Simulation summary

PBEsol gives the band of the bend of OH bonded to Si and Ta (mixed with the Si-O stretch of OH bonded to Si and Ta; motion of the slab's own bonds; one mode per cell) at the reacting site before the step Ta-O-H* + HfCl4 → Ta-O-HfCl3* + HCl (earlier: TaCl5 binds at O-H and loses Cl as HCl, then H2O replaces the grafted group's Cl with OH, releasing HCl (four times)) on OH-terminated α-cristobalite SiO2(101) with 4.9 single Si-OH groups per nm² (1.6 nm² cell) (remark: such values missed their lab check in r2SCAN+rVV10) a harmonic wavenumber of 915 cm-1.